{"compound": "bare m-HfO2(-111) surface", "system": "ligand transfer O* + Hacac → O-H* + acac*, which hands acac to a top Hf atom (originally bonded to 6 O), 1.31 nm² slab cell", "method": "r2SCAN+rVV10", "bond distance of the new O–Hf bond in the final state [angstrom]": 2.17, "bond distance of the new H–O bond in the final state [angstrom]": 0.96}
{"compound": "hexagonal CaGa2", "space_group": "P63/mmc", "system": "DFT-r2SCAN optimised crystal structure", "method": "r2SCAN+SOC", "(ρ₀λ)_a, constant mean free path [×10⁻¹⁶ Ω m²]": 69.7, "(ρ₀λ)_c, constant mean free path [×10⁻¹⁶ Ω m²]": 139, "resistivity-mean free path product ρλ in the constant-λ approximation (from the orientationally averaged conductivity) [×10⁻¹⁶ Ω m²]": 83.6}
{"compound": "gaseous RuHCl", "system": "name: chlorohydridoruthenium", "method": "binary-encounter-Bethe (BEB) theory on Hartree-Fock orbitals with an ωB97M-V threshold", "remark": "not checked against measurements; Hartree-Fock's electronic state may differ from DFT's; a ground state's spin is unsure", "rate coefficient for ionization by electron impact (Maxwell–Boltzmann distribution, k_BT_e = 2 eV) [m³/s]": 2e-16, "rate coefficient for ionization by electron impact (Maxwell–Boltzmann distribution, k_BT_e = 3 eV) [m³/s]": 1.8e-15, "rate coefficient for ionization by electron impact (Maxwell–Boltzmann distribution, k_BT_e = 5 eV) [m³/s]": 1.2e-14, "rate coefficient for ionization by electron impact (Maxwell–Boltzmann distribution, k_BT_e = 10 eV) [m³/s]": 6.1e-14}
{"compound": "the aqueous cleavage of the B-N bond of B(NH2)(OH)-NHB(NH2)2 (a cluster model of boron nitride) by F⁻", "system": "3 further explicit waters, etchant at 1 mol/L, associative path", "method": "LC-ωPBE-D3(BJ)/SMD//B3LYP-D4", "remark": "this method missed its lab check", "ΔG(separated reactants → product complex) at 25 °C [kJ/mol]": 36.6}
{"compound": "amorphous mixed oxide of indium, gallium and zinc in the atomic proportions 10:1:1", "system": "In atom (bonded to 6 O at 2.10 to 2.41 Å), no defects, quench #3", "method": "HSE06 on r2SCAN geometries", "remark": "such values missed their lab check, which had only other elements; a learned potential made the glass", "quadrupole coupling constant C_Q of ¹¹⁵In [MHz]": 246}
{"compound": "HfO2/nitrided SiO2 bilayer on a (001)-oriented silicon substrate", "system": "Si dangling bond (backed by two Si and one O) (charge 0; spin moment 1 μB; 0.4 Å into the Si from the Si/SiO2 interface at the channel's lower face; nearest its centre are Si at 0.0 Å, O at 1.7 Å and Si at 2.4 Å) in a stack", "method": "PBEsol on HSE06 geometries", "remark": "atoms' shifts narrowly missed their lab check; one small model of the interface", "defect-induced initial-state Si 2p CLS of a single atom at 0.0 Å from the centre of the defect [eV]": 0.11, "defect-induced initial-state O 1s CLS of a single atom at 1.7 Å from the centre of the defect [eV]": 0.10, "mean initial-state Si 2p core-level shift (CLS) in binding energy due to the defect for 2 atoms at 2.4 Å from its centre [eV]": 0.06, "defect-induced initial-state Si 2p CLS of a single atom at 3.1 Å from the centre of the defect [eV]": 0.03, "mean initial-state Si 2p core-level shift (CLS) in binding energy due to the defect for 2 atoms at 3.6 Å from its centre [eV]": 0.01, "defect-induced initial-state Si 2p CLS of a single atom at 3.8 Å from the centre of the defect [eV]": 0.00}
{"compound": "H_i defect in amorphous In-Ga-Zn oxide, cation ratio In:Ga:Zn = 1:2:1", "system": "171-atom cell, configuration 8, Fermi energy at the conduction band edge, ½H2 reference", "method": "DD-PBE0", "remark": "a learned potential made the glass; not checked against measurements; includes a lasting rearrangement of the glass", "defect formation energy at the lowest-energy site (q = -1, OH beside two trapped electrons) [eV]": -1.24}
{"compound": "Cu (111), bare", "system": "reaction Ru(EtCp)2 → C14H17Ru* + H* (by C-H scission; Ru(EtCp)2 = bis(ethylcyclopentadienyl)ruthenium) at a full inhibitor layer of diethyl sulfide (bound by Et2S → C4H9S* + ½ H2; 2.7 per nm²), less one molecule per cell,, in-plane cell area 1.48 nm²", "method": "optB88-vdW//r2SCAN+rVV10", "remark": "not checked against measurements; the inhibitors move aside, over an unknown barrier", "ΔE‡ relative to the separated reactants [eV]": 0.49, "E_a from the adsorbed state [eV]": 1.67, "shift of the transition-state energy by the inhibitor, inhibited less uninhibited surface, each at its best site [eV]": 0.31, "energy of the adsorbed products relative to the separated reactants [eV]": -0.41}
{"compound": "bare C54-TiSi2(001)", "system": "reaction Ru(tmm)(CO)3 → Ru(tmm)(CO)2* + CO* (Ru(tmm)(CO)3 = tricarbonyl(trimethylenemethane)ruthenium) at a full inhibitor layer of butanethiol (bound by BuSH → C4H9S* + H*; 5.1 per nm²), 1.57 nm² cell", "method": "optB88-vdW//r2SCAN+rVV10", "remark": "not checked against measurements; a surface atom is drawn up, over an unknown barrier; from a constrained structure, not a true saddle; other bonds change too; the slab has a lower form", "ΔE‡ relative to the separated reactants [eV]": 3.16, "E_a from the adsorbed state [eV]": 3.72, "shift of the transition-state energy by the inhibitor, inhibited less uninhibited surface, each at its best site [eV]": 5.35}
{"compound": "gas-phase silyl group transfer between Pt(CH2CHCH2)2 and SiH4 producing Pt(CH2CHCH2)(SiH3) and CH3CHCH2", "method": "PW6B95-D3(BJ)//ωB97X-D3(BJ)", "remark": "not checked against measurements", "enthalpy of reaction at 298 K [kJ/mol]": 50.8}
{"compound": "gaseous Cu(NH2)(acac)", "system": "name: (acetylacetonato)(amido)copper", "method": "B2GP-PLYP-D3(BJ)//ωB97X-D3(BJ)", "remark": "not checked against measurements; the double hybrid and the other functionals disagree", "vertical first electron affinity [eV]": 1.58, "electron affinity (adiabatic) [eV]": 2.26, "VDE (anion) [eV]": 3.28}
{"compound": "a free-standing (011) film of 8 cation layers cut from polar orthorhombic (Pca21) Hf0.5Zr0.5O2", "system": "polar axis c, Hf and Zr in alternate planes, with 1 × (O replaced by 2 Cl) on each face per 37 Å² cell, faces named by its polarization as cut", "method": "r2SCAN+rVV10", "remark": "not checked against measurements; the film left that phase as it relaxed, and what it became depends on the search", "avg. cation Bader charge, cation layer no. 7 from positive polar face [e]": 2.67, "avg. cation Bader charge, cation layer no. 8 from positive polar face [e]": 2.59}
{"compound": "bare amorphous InGaZnO4", "system": "surface Zn atom (bonded to 3 O, and to Cl of the adsorbate; 2.7 Å below the adsorbate-free surface's top heavy atom) beside intact adsorbed BCl3, coverage 0.86 per nm²", "method": "r2SCAN ΔSCF on r2SCAN+rVV10 geometries", "remark": "its lab check passed, but had no case like this; one small patch, and a learned potential made the glass; partly dissociated, with a bond stretched by over 18%; its calibration, in a metal, may not carry over; at best metastable, as a reacted form is lower", "zinc 2p3/2 ionisation energy referred to the adsorbate-free surface's vacuum level after calibration against a single measured line [eV]": 1027.39}
{"compound": "cubic nickel monoaluminide (NiAl)", "space_group": "Pm-3m", "system": "rhodium incorporated on the nickel sublattice, element-rich limits at μ_i = μ_i(pure element) or where a vacancy formation energy reaches zero, other compounds neglected", "method": "optB86b-vdW on r2SCAN geometries", "remark": "not checked against measurements", "dissolution energy of Rh from bulk Rh (Ni-rich) [eV]": -0.58, "dissolution energy of Rh from bulk Rh (Al-rich) [eV]": -1.64}
{"compound": "amorphous In-Zn oxide (In:Zn = 1:2)", "system": "Zn atom (neighbours O at 1.94, 1.98, 2.00 and 2.05 Å; H at 1.77 Å; nearest metal Zn at 2.71 Å; 1.77 Å from the defect) at interstitial H (charge 0; as H on metal; nearest metals Zn at 1.8 Å, Zn at 1.8 Å, Zn at 1.9 Å, Zn at 2.8 Å and In at 3.2 Å)", "method": "r²SCAN", "remark": "a learned potential made the glass; the isotropic part lacks core polarization; this form is never the stable one in HSE06", "contact hyperfine coupling to the Zn-67 nucleus [MHz]": -28.7, "principal ⁶⁷Zn HFCC (smallest in magnitude) [MHz]": -13.9, "intermediate-magnitude ⁶⁷Zn A-tensor principal component [MHz]": -30.6, "largest-magnitude principal component of the zinc-67 hyperfine interaction [MHz]": -41.7}
{"compound": "wurtzite Al0.75Sc0.25N with O on 12.5% of the anion sites and compensating vacancies on 4.17% of the cation sites", "system": "stress-free, one quasi-random Al34Sc12N42O6 cell, uniform polarization reversal through the layered hexagonal structure", "method": "HSE06 on r2SCAN+rVV10 geometries", "remark": "not checked against measurements", "barrier height for polarization switching [meV per formula unit]": 120.0}